{"compound": "Na₅Hf₂F₁₃", "space_group": "C2/m, no. 12", "system": "Nb_Hf defect", "method": "r²SCAN with HSE06 band edges", "charge-state transition level (1+/0) referenced to the VBM [eV]": 5.50, "donor ionization energy (1+/0) [eV]": 3.52, "charge-state transition level (0/1-) under the CBM [eV]": 1.90}
{"compound": "AgCuHgGeSe4", "space_group": "I-4", "method": "r²SCAN+rVV10", "root-mean-square displacement of Ag along one axis at 0 K [angstrom]": 0.056, "root-mean-square displacement of Cu along one axis at 0 K [angstrom]": 0.056, "root-mean-square displacement of Hg along one axis at 0 K [angstrom]": 0.048, "root-mean-square displacement of Ge along one axis at 0 K [angstrom]": 0.043, "root-mean-square displacement of Se along one axis at 0 K [angstrom]": 0.046}
{"compound": "Hg₄Te₂SeS", "space_group": "I4̄2m, no. 121", "method": "r²SCAN+rVV10", "electric field gradient (EFG) Vzz at mercury nuclei [×10²¹ V/m²]": -2.58, "EFG asymmetry parameter η at the Hg site": 0.92, "Hg NQCC (absolute value) [MHz]": 24.2, "highest Hg NQR frequency [MHz]": 13.7}
{"compound": "Ba₅Bi₃", "space_group": "P6₃/mcm, no. 193", "method": "r²SCAN+rVV10", "VB1–VB2 splitting in the spin channel of the VBM [eV]": 0.01}
{"compound": "SrAuGa", "space_group": "P6̄m2, no. 187", "method": "DFT-r2SCAN", "light transmittance τv of a 10 nm layer [%]": 49}
{"compound": "Y₂RuAuAl₄", "space_group": "Amm2, no. 38", "method": "DFT-r2SCAN", "electric field gradient (EFG) Vzz at ruthenium nuclei [×10²¹ V/m²]": -1.17, "EFG asymmetry parameter η at the Ru site": 0.41, "Ru NQCC (absolute value) [MHz]": 13.0, "highest Ru NQR frequency [MHz]": 3.77, "electric field gradient (EFG) Vzz at gold nuclei [×10²¹ V/m²]": 19.9, "EFG asymmetry parameter η at the Au site": 0.05}
{"compound": "SrIrIn₆", "space_group": "P4/mmm, no. 123", "system": "Ir-193 Moessbauer spectrometry", "method": "DFT-r2SCAN", "Ir quadrupole splitting [mm/s]": -0.05, "electric field gradient (EFG) Vzz at iridium nuclei [×10²¹ V/m²]": -0.35, "EFG asymmetry parameter η at the Ir site": 0.00}
{"compound": "LaIr₂B₂N", "space_group": "I4/mmm, no. 139", "method": "DFT-r2SCAN", "Ir NQCC (absolute value) [MHz]": 1049, "highest Ir NQR frequency [MHz]": 524, "electric field gradient (EFG) Vzz at boron nuclei [×10²¹ V/m²]": -0.64, "B NQCC (absolute value) [MHz]": 0.632, "highest B NQR frequency [MHz]": 0.316}
{"compound": "TaNiB₂", "space_group": "Pnma, no. 62", "system": "n-type carriers", "method": "r²SCAN+SOC", "remark": "The undoped crystal's own electrons and holes change the coefficient by 10 μV/K or more up to 10²¹ per cm³ at 300 K, up to 10²¹ at 600 K and up to 10²¹ at 900 K, and the second set's often at heavier doping and lower temperature too. Those values, of which some even have their sign reversed, hang on the overlap, and on giving electrons and holes the same relaxation time. r2SCAN can close a real gap. HSE06 gives these bands no gap", "900 K Seebeck coefficient when doped to 1e+18 carriers per cubic centimeter [μV K⁻¹]": 2, "900 K Seebeck coefficient when doped to 1e+19 carriers per cubic centimeter [μV K⁻¹]": 2}
{"compound": "FeCoPt₂", "space_group": "Pmm2, no. 25", "method": "r²SCAN+SOC", "MAE per unit volume [MJ/m³]": 0.79, "E_MAE [meV per magnetic atom]": 0.13, "magnetic anisotropy field HK [T]": 1.5}
{"compound": "zincblende GaAs", "system": "Cr_Ga defect", "method": "DFT-HSE06", "charge-state transition level (1+/0) referenced to the VBM [eV]": 0.01, "donor ionization energy (1+/0) [eV]": 1.34, "acceptor ionization energy (0/1-) [eV]": 0.67, "charge-state transition level (0/1-) under the CBM [eV]": 0.68, "lab value": "GaAs (F-43m): defect level above the valence band 0.4 eV (for Cr, donor, substitutional, absorption photoionization), defect level above the valence band 0.5 eV (for Cr, hole trap, donor-like, Cr3+/Cr4+ level of isolated Cr on Ga site, approximate, photocapacitance and DLTS), defect level above the valence band 0.79 eV (for Cr, deep acceptor), defect level below the conduction band 0.8 eV (for Cr, deep acceptor, Hall effect and luminescence)"}
{"compound": "Ba₃Ti₂O₇", "space_group": "Fmm2, no. 42", "system": "Al_Ti defect, in the growth limit that most favours this defect", "method": "r²SCAN with HSE06 band edges", "defect formation energy ΔHD,q (q = 0, EF = EV) [eV]": 1.51}